DFT results

Cd21Se22S in P-1, #2; HSE06; calculated E_gap 1.00 eV
Ga2Ni2Sb in P3m1, #156; r²SCAN; density ρ 8.18 g cm⁻³; cohesive energy (E_coh) 3.70 eV atom⁻¹; D(EF) 0.501 per eV per atom